Computed values

With r2SCAN with HSE06 band edges, we obtain for a S vacancy defect in wurtzite-stannite Cu2CdGeS4 in Pmn21 (site 4b at 0.23 0.84 0.86, in the growth that favours it most) (remark: further charges may be stable) a defect formation enthalpy with the Fermi energy at midgap of 1.34 eV. With r2SCAN, we obtain for C on the As site adjacent to a H interstitial defect in zinc blende AlAs an ε(2−/0) − Ev of 1.41 eV. With r2SCAN, we obtain for the Al1 Mn1 Nd3 S7(11-20) surface in P63 (terminated by Nd over NdS2, from the bulk band edges) (remark: 4f levels left out) an ionisation energy of 3.99 eV. With r2SCAN with HSE06 band edges, we obtain for interstitial S in ordered Mg0.5Hg0.5S in P3m1 (in the growth that favours it most) (remark: further charges may be stable) a defect formation energy at the valence band maximum (q = +2) of 0.31 eV, a defect formation energy at the valence band maximum (q = +1) of 0.82 eV, a defect formation energy at the valence band maximum (q = 0) of 1.30 eV, a defect formation energy at the valence band maximum (q = -1) of 3.73 eV and a defect formation energy at the valence band maximum (q = -2) of 5.42 eV. Calculations on the Ag1 O14 P4 V2(001) surface in P-1 (terminated by half a layer of AgV over O) with r2SCAN yield a surface energy σ of 1.27 J m-2. Calculations on the ordered Ba1.5Ca0.5Zn(100) surface in P4mm (terminated by half a layer of Ba2Zn over BaCaZn) with r2SCAN yield a Zn surface-atom displacement along the outward normal, referenced to the slab center of -0.55 Å and a Ba surface-atom displacement along the outward normal, referenced to the slab center of 0.00 Å. Calculations on the Sn1 Ti2(11-20) surface in P63/mmc (terminated by Sn1 Ti2 over Sn1 Ti2) with r2SCAN yield a mean in-plane tensile surface stress of 2.2 N/m. Calculations on the Ce3 Tl5(111) surface in Cmcm (terminated by Ce over Ce and 3 Tl) with r2SCAN yield a Ce surface-atom displacement along the outward normal, referenced to the slab center of -0.13 Å. With HSE06, we obtain for Zr on the Si site adjacent to a Li interstitial defect in α-quartz SiO2 (remark: shallow levels aren't counted) a maximum stable defect charge q of 1 e. With r2SCAN+rVV10 with HSE06 band edges, we obtain for Nb on the Mo site in Mo1 S2 in P63/mmc (remark: further charges may be stable; The perfect crystal gains by a distortion that a defect or a carrier set off in another calculation, so it is probably unstable at 0 K, and these numbers are for the undistorted form) an ε(−/0) − Ev of 0.44 eV and an Ec − ε(−/0) of 1.30 eV. Calculations on Zr on the Er site in Cd1 Cs1 Er1 Te3 in Cmcm with r2SCAN+rVV10 with HSE06 band edges yield a zero-phonon line for hole capture in charge state 0 of 1.13 eV, a lattice relaxation energy for hole capture by the 0 charge state of 0.26 eV, a mean phonon energy ħω for hole capture at q = 0 of 15 meV, a S (Huang–Rhys, lower bound) for h⁺ capture at q = 0 of 17.8, a ΔEb (classical, nonradiative hole capture, q = 0) of 0.70 eV and a luminescence peak if a centre of charge 0 captures a hole radiatively of 0.86 eV. Calculations on a P interstitial defect in rutile TiO2 with r2SCAN with HSE06 band edges (remark: further charges may be stable) yield an ε(4+/5+) − Ev of 3.16 eV and an Ec − ε(4+/5+) of 0.22 eV.